Simulation summary

PBEsol on r²SCAN geometries gives Be migration by the interstitial mechanism in Ta [P42/mnm] (remark: not checked against measurements) a dissolution energy of Be at the rate-limiting saddle point (reference: bulk beryllium) of 2.37 eV.
r2SCAN gives interstitial Os (Os_{i}) diffusion in tantalum(III) nitride [#189] (remark: not checked against measurements; may not be converged with the cell's size) a dissolution energy of Os at the rate-limiting saddle point (reference: bulk osmium) of 11.64 eV.
optB86b-vdW on r²SCAN geometries predicts that interstitial Re (Re_{i}) diffusion in titanium diboride [#191] (remark: not checked against measurements; may not be converged with the cell's size) has a dissolution energy of Re at the rate-limiting saddle point (reference: bulk rhenium) of 13.34 eV.